Simulation summary

oxygen interstitial close to the amorphous HfO<sub>2</sub>/amorphous Al<sub>2</sub>O<sub>3</sub> interface, distance to interface 1 = 1.7 Å, in a-Al<sub>2</sub>O<sub>3</sub>, local coordination 2 Al + 1 Hf at q = +2, 3 Al at q = -2 by r2SCAN (remark: one site in one model; the glass itself may hold the carrier; the defect moves or rebonds away from this site; its depth differs with its charge; the same calculation in HSE06 missed its lab check) => E(+2/+1) − E<sub>V</sub>, with E<sub>V</sub> of amorphous HfO<sub>2</sub> 0.15 eV, E(+1/0) − E<sub>V</sub>, with E<sub>V</sub> of amorphous HfO<sub>2</sub> 0.46 eV
quartz (SiO<sub>2</sub>) (space group P3<sub>2</sub>21, No. 154), pair made of O-site S and an O monovacancy, charge +1, spin 1/2, about C1 symmetry, nucleus: S with 2 Si at 2.10 Å, part of the defect, 2.1 Å from the atom with the most spin by PBEsol on HSE06 geometries (remark: this charge is never the stable one; the sign means little, as η is near 1) => ³³S nuclear quadrupole coupling constant 21.4 MHz